At the r²SCAN+U level, Ag<sub>2</sub>FeScO<sub>4</sub> [P-3m1] (T/K = 600) shows a 50% thermal conductivity accumulation frequency at 100 nm grain size of 122 cm-1 and a 90% thermal conductivity accumulation frequency at 100 nm grain size of 304 cm-1.
At the DFT (r2SCAN) level, cubic perovskite rubidium magnesium fluoride (T/K = 600) shows a 50% thermal conductivity accumulation frequency at 100 nm grain size of 117 cm-1 and a 90% thermal conductivity accumulation frequency at 100 nm grain size of 304 cm-1.
At the DFT (r2SCAN) level, BaNd<sub>2</sub>Sc<sub>2</sub>O<sub>7</sub> [P4<sub>2</sub>/mnm] (T/K = 600) shows a 50% thermal conductivity accumulation frequency at 100 nm grain size of 56 cm-1 and a 90% thermal conductivity accumulation frequency at 100 nm grain size of 292 cm-1.
According to r²SCAN+rVV10, digallium triselenide [I4<sub>1</sub>md] (T/K = 600) has a 50% thermal conductivity accumulation frequency at 100 nm grain size of 33 cm-1 and a 90% thermal conductivity accumulation frequency at 100 nm grain size of 143 cm-1.
According to DFT (r2SCAN), LaYO<sub>2</sub>Te [I4mm] (T/K = 600) has a 50% thermal conductivity accumulation frequency at 100 nm grain size of 87 cm-1 and a 90% thermal conductivity accumulation frequency at 100 nm grain size of 399 cm-1.
According to DFT (r2SCAN), CaBi<sub>2</sub>O<sub>6</sub> [P4<sub>2</sub>/mnm] (T/K = 300) has a 50% thermal conductivity accumulation frequency at 100 nm grain size of 72 cm-1 and a 90% thermal conductivity accumulation frequency at 100 nm grain size of 192 cm-1.
According to DFT (r2SCAN), BaAl<sub>2</sub>Sb<sub>2</sub>O<sub>7</sub> [R32] (T/K = 300) has a 50% thermal conductivity accumulation frequency at 100 nm grain size of 52 cm-1 and a 90% thermal conductivity accumulation frequency at 100 nm grain size of 180 cm-1.
At the r²SCAN+U level, Ba2CaCr2O6 [I4/mmm] (at 600 K) shows a 50% thermal conductivity accumulation frequency at 100 nm grain size of 81 cm-1 and a 90% thermal conductivity accumulation frequency at 100 nm grain size of 334 cm-1.
At the DFT (r2SCAN) level, NaNd(SO<sub>4</sub>)<sub>2</sub> [P-1] (T/K = 300) shows a 50% thermal conductivity accumulation frequency at 100 nm grain size of 54 cm-1 and a 90% thermal conductivity accumulation frequency at 100 nm grain size of 182 cm-1.
At the r²SCAN+U level, CoFeCrO<sub>4</sub> [Imma] (T/K = 600) shows a 50% thermal conductivity accumulation frequency at 100 nm grain size of 107 cm-1 and a 90% thermal conductivity accumulation frequency at 100 nm grain size of 297 cm-1.
According to r²SCAN+rVV10, Rb<sub>2</sub>NaPaTe<sub>4</sub> [P2/m] (T/K = 300) has a 50% thermal conductivity accumulation frequency at 100 nm grain size of 37 cm-1 and a 90% thermal conductivity accumulation frequency at 100 nm grain size of 79 cm-1.
According to r²SCAN+U, SrFeRuO<sub>6</sub> [P312] (T/K = 300) has a 50% thermal conductivity accumulation frequency at 100 nm grain size of 85 cm-1 and a 90% thermal conductivity accumulation frequency at 100 nm grain size of 271 cm-1.
According to DFT (r2SCAN), YO<sub>2</sub> [P-1] (T/K = 300) has a 50% thermal conductivity accumulation frequency at 100 nm grain size of 93 cm-1 and a 90% thermal conductivity accumulation frequency at 100 nm grain size of 255 cm-1.
According to r²SCAN+rVV10, ordered Ba<sub>0.5</sub>Sr<sub>0.5</sub>Te<sub>2</sub> [P4/nbm] (T/K = 300) has a 50% thermal conductivity accumulation frequency at 100 nm grain size of 43 cm-1 and a 90% thermal conductivity accumulation frequency at 100 nm grain size of 83 cm-1.
At the DFT (r2SCAN) level, Ba3Ga2N4 [Pnna] (at 300 K) shows a 50% thermal conductivity accumulation frequency at 100 nm grain size of 75 cm-1 and a 90% thermal conductivity accumulation frequency at 100 nm grain size of 260 cm-1.
According to DFT (r2SCAN), gamma-orthorhombic boron (T/K = 300) has a 50% thermal conductivity accumulation frequency at 100 nm grain size of 224 cm-1 and a 90% thermal conductivity accumulation frequency at 100 nm grain size of 435 cm-1.